Computed values

1. 4H-SiC (P63mc), phosphorus–carbon complex (P_Si–C_i), 4H polytype, charge 0, Cs symmetry, atom: the defect's P, with 4 C as neighbours: r2SCAN meta-GGA highest local vibrational mode (LVM) frequency with only this atom allowed to move 638 cm-1, Einstein wavenumber along the intermediate principal axis (all other atoms fixed) 504 cm-1, Einstein wavenumber along the softest principal axis (all other atoms fixed) 498 cm-1